{"formula": "reaction Ru(tmm)(CO)2* → Ru(CO)2* + tmm* on Ru(0001) precovered with 9.8 O per nm²", "case": "1.02 nm² cell, tmm: trimethylenemethane", "xc": "rev-vdW-DF2", "remark": "this method missed its lab check on clean surfaces' barriers; the layer rearranges into a higher form than its reference, and a lower one may exist; the barrier may be too low, as DFT didn't follow the whole path; DFT didn't follow the whole path", "reaction barrier measured from the adsorbed reactant [eV]": 3.29, "E_a,rev (from separately adsorbed products) [eV]": 3.82, "ΔΔE_TS (covered − clean, each vs. gas phase) [eV]": 4.28}